Calculated properties

Q: What does LDA give for In3Te2S2 in C2/m, no. 12?
A: The density of states within about 0.2 eV of the Fermi level is 0.195 states/eV per atom.

Q: What does PBEsol+SOC give for Co9ZnGa2 in P4/mmm, no. 123?
A: The density of states within about 0.4 eV of the Fermi level is 1.440 states/eV per atom, the largest spin moment on one atom is 1.545 μB and the largest orbital moment on one atom, in size is 0.117 μB.